Sc₃SbTe₂ (R3̄m)
functional: r²SCAN+rVV10
calculated VBM–CBM gap: 0.00 eV

indium orthophosphate (P6₂22)
functional: DFT-r2SCAN
calculated VBM–CBM gap: 3.78 eV
lab value: InPO4 (orthorhombic, Cmcm): band gap = 4.5 eV

Mg₂BaO₃ (P3̄m1)
functional: DD-r²SCANH with spin-orbit coupling
calculated VBM–CBM gap: 3.81 eV

Ba2CuScO4 (P4/mmm)
functional: DFT-HSE06
calculated VBM–CBM gap: 3.45 eV